With LAK on r²SCAN geometries, we obtain for an O atom (bonded to 2 In and 1 Ga; to 3 In and 1 Ga without the defect; 2.26 Å from the defect) at an O vacancy (charge 0; the missing O was bonded to 3 In and 1 Ga; nearest metals Ga at 1.5 Å, In at 1.8 Å, In at 2.4 Å, In at 3.3 Å and Ga at 3.3 Å) in a-InGaO (In:Ga = 3:1) (remark: such values missed their lab check; a learned potential made the glass) a NQCC C_Q for ¹⁷O of 4.41 MHz.